| compound | symmetry | system | method | remark | result | lab value |
|---|---|---|---|---|---|---|
| Ca1 O4 Ru1 | I4_1/amd | -1% equibiaxial strain in (001) | DFT (PBEsol) | - | directionally averaged hole effective mass (harmonic mean) 2.878 m0; maximum local spin moment 0.975 Bohr magnetons; energy difference ΔE with respect to the unstrained lattice 1.552 meV atom⁻¹; average in-plane stress (tensile positive) -1.426 GPa | - |
| Pb2 S1 Te1 | R3m | under biaxial strain of +1% in the (0001) plane, other dimensions fixed | DFT (PBEsol) | doubtful | directionally averaged hole effective mass (harmonic mean) 0.129 m0 | - |
| Br2 K1 Tl1 | R-3m | - | MS2 | - | directionally averaged hole effective mass (harmonic mean) 1.166 m0 | - |
| Mg1 O16 P4 Sn2 Zn1 | C2/m | -1.5% equibiaxial strain in (001) | DFT (PBEsol) | - | directionally averaged hole effective mass (harmonic mean) 1.865 m0; energy difference ΔE with respect to the unstrained lattice 5.085 meV atom⁻¹; average in-plane stress (tensile positive) -4.378 GPa | - |
| Hg2 S1 Se2 Zn1 | Cmc2_1 | - | r2SCAN meta-GGA | doubtful: the gap is so narrow that the bands may be inverted | directionally averaged hole effective mass (harmonic mean) 0.077 m0 | - |
| zinc-blende GaN | F-43m | -1.6% strain applied along the [110] axis | GLLB-SC | - | directionally averaged hole effective mass (harmonic mean) 0.440 m0 | unstrained GaN (P63mc): hole mass = 0.6 m_e (300 K) |
| Bi1 Cs1 In1 Na1 | R3m | - | DFT (PBEsol) | - | directionally averaged hole effective mass (harmonic mean) 0.356 m0 | - |
| Al6 As6 Ga1 N1 | Cm | -2.4% strain applied along the [100] axis | r2SCAN meta-GGA | doubtful | directionally averaged hole effective mass (harmonic mean) 0.390 m0 | - |